Within HSE06, orthorhombic BaSb2SnZn [#36] (P = 3 GPa) is found to have a theoretical band gap of 0.00 eV.
Within LDA, orthorhombic Cl3F [#36] (P = 4 GPa) is found to have a theoretical band gap of 1.45 eV.
Within WC, HfVGe2 [Imm2] is found to have a theoretical band gap of 0.00 eV.
Within B1WC, Ga4AlP4Sb [Imm2] is found to have a theoretical band gap of 1.51 eV.
hexagonal C2N3Nb4W [#187] was studied in HSEsol, where its theoretical band gap equals 0.00 eV.
orthorhombic AuGaLaZn2 [#44] was studied in HSE06, where its theoretical band gap equals 0.00 eV.
Within HLE16, CsLiZnTe2 [I-4m2] is found to have a theoretical band gap of 2.43 eV.
Within HSE06+D3(BJ), trigonal S4Se2Sn2Zr [#156] (+3% axial strain along [11-20] at fixed cross-section) is found to have a theoretical band gap of 1.26 eV.